{"formula": "Ge2Te3", "sg": "R-3m, #166", "case": "2D sheet, N = 2 layers", "xc": "r2SCAN", "density of states within about 0.2 eV of the Fermi level [states/eV per atom]": 0.553}
{"formula": "Mn3Fe3Ni4", "sg": "P4/mmm, #123", "case": "(110) surface plane, film thickness 6.9 Å", "xc": "r2SCAN", "density of states within about 0.2 eV of the Fermi level [states/eV per atom]": 0.777, "spin polarisation near the Fermi level [%]": -39.62, "largest spin moment on one atom [μB]": 4.073}